monoclinic Zn3Mn3(AsO4)4 in P21/c by r2SCAN+U => volume per atom 12.8 Å³/atom
monoclinic C7H9Cl2GaN in C2/m by r2SCAN+rVV10 => volume per atom 11.7 Å³/atom